r2SCAN gives a neutral Al vacancy in cubic MgIrCuAl (space group F4̄3m, #216) (32-atom cell, from the pure elements) (remark: doubtful) a defect formation energy of 2.9 eV.